crystal  space group  case  method  remark  result
CoSi2  Fm-3m  Co migration by the vacancy mechanism, self-diffusion  r2SCAN  -  ΔV_rel (ground state) -3.7 Å³; relaxation volume ΔV_rel at the transition state 2.9 Å³
hcp Ti  -  Mo-vacancy complex (MoTi–VTi), ground-state configuration along the migration path  RPBE  a rival form or path lies close; the same calculation in PBEsol missed its lab check  V_rel -9.1 Å³
cubic Sc2O3  -  N–vacancy defect pair (NO–VO), ground-state configuration along the migration path  PBEsol  a rival form or path lies close; not checked against measurements  relaxation volume for q = +1, EF at the VBM 3.7 Å³; relaxation volume for q = +1, EF at the CBM 4.7 Å³
beta-Ga2O3  -  C–vacancy defect pair (CO–VO), lowest-energy structure taken separately for each charge  HSE06  not checked against measurements  defect relaxation volume for q = 0 10.4 Å³; rate of change of formation energy with (001) in-plane biaxial tensile strain at charge 0 -173 meV/%; strain derivative of the defect formation energy under uniaxial tension along [100], charge state 0 -74 meV/%